DFT results

formula & space group & functional & average W-site bond length (4 nearest neighbors) [Å] \\
\hline
Lu2W2C3 & C2/m, no. 12 & DFT-r2SCAN & 2.090 \\
La2W2C3 & C2/m, no. 12 & DFT-r2SCAN & 2.102 \\
W2Nb2C3 & C2/m & DFT-r2SCAN & 2.140 \\
W2Ta2C3 & C2/m, no. 12 & DFT-r2SCAN & 2.151 \\